{"formula": "2H-barium nickel trioxide", "case": "(0001) biaxial strain, ε∥ = +2%, ε⊥ = 0", "xc": "r2SCAN", "CBM effective mass [m0]": 1.63}
{"formula": "Sr3AsClBr2", "sg": "P4/mmm, No. 123", "case": "+1% (001) biaxial strain", "xc": "TASK", "CBM effective mass [m0]": 0.44}
{"formula": "C8H7ClO2Ru", "sg": "P-1", "xc": "r2SCAN+rVV10", "remark": "doubtful", "CBM effective mass [m0]": 3.10}
{"formula": "ScPS4 (scandium thiophosphate)", "sg": "P-1, No. 2", "case": "-2.25% (001) biaxial strain", "xc": "rMS-RPBEl", "CBM effective mass [m0]": 1.04}
{"formula": "BaInAlF6", "sg": "P312, No. 149", "xc": "rMS-RPBEl", "remark": "doubtful: it relaxed to a cell whose proportions differ from the given one's by over 8%", "CBM effective mass [m0]": 1.09}
{"formula": "TiVF6", "sg": "I4/mmm, No. 139", "xc": "PBEsol", "remark": "doubtful", "CBM effective mass [m0]": 1.05}
{"formula": "WSBr4 (tungsten sulfide tetrabromide)", "sg": "P-1, No. 2", "xc": "r2SCAN+D3(BJ)", "remark": "doubtful", "CBM effective mass [m0]": 3.70}
{"formula": "ZnCdTe2", "sg": "P-4m2", "case": "-1.5% uniaxial strain along [110]", "xc": "PBEsol", "CBM effective mass [m0]": 0.07}